monoclinic Rb$_2$SrZn$_2$S$_4$ in C2/m / r2SCAN+rVV10 / distance to the next valence band 0.11 eV